## amorphous HfO2 with 6.7 OH per nm², reaction C5H9O2* + H* → tBuCOOH at a full inhibitor layer of pivalic acid (bound by tBuCOOH + OH* → C5H9O2* + H2O; 3.3 per nm²), 1.19 nm² cell
transition-state theory on HSE06-D3(BJ)//r2SCAN+rVV10 results
remark: r2SCAN+rVV10 missed its lab check on layers' densities and losses; from a constrained structure, not a true saddle; one patch of a glass that a learned potential made; with estimated vibrations
Arrhenius activation energy for the forward reaction (250 °C): 0.84 eV
log10 k$_{fwd}$ (k$_{fwd}$ in s⁻¹) at 250 °C: 5.4

## amorphous InGaZnO4, Zn atom (neighbours O at 1.86 and 1.92 Å; nearest metal Ga at 2.70 Å; 1.83 Å from the defect) with the most spin in its sphere at an O vacancy (charge +1; the missing O was bonded to 1 Ga and 2 Zn; nearest metals Zn at 1.8 Å, Ga at 1.8 Å, Zn at 2.3 Å, Zn at 2.6 Å and Zn at 3.2 Å)
HSE06 on r2SCAN geometries results
remark: a learned potential made the glass; it may ionize in a larger cell; this form is never the stable one in HSE06
local s spin magnetization inside the PAW sphere: 0.077 electrons
spin-up minus spin-down p occupancy of the atom's PAW sphere: 0.058 electrons
local d spin magnetization in the PAW sphere: 0.010 electrons

## aqueous cleavage of the Si-O bond of SiH(OH)2-OSiH3 (a cluster model of hydrogen silsesquioxane) by water (helped by H3PO4), 3 further explicit waters, etchant at 1 mol/L, associative path
ωB97M-V/SMD//B3LYP-D4 results
remark: this method missed its lab check
Gibbs free energy barrier at 25 °C (largest rise from the reactants or any preceding minimum): 83.3 kJ/mol
common logarithm of the transition-state theory (TST) rate per bond per second in 1 molar etchant at 25 °C: -1.8
log_10 of the per-bond second-order Eyring rate constant (M⁻¹ s⁻¹) at 25 °C in the dilute limit: -1.8

## CoSi2 (space group Fm-3m), Al on Co's site
r²SCAN results
net Bader charge of aluminum: 1.87 e
atomic magnetic moment of aluminum: 0.0 Bohr magnetons
relaxation volume: 10.4 Å^3
minimum Al-Si distance: 2.48 Å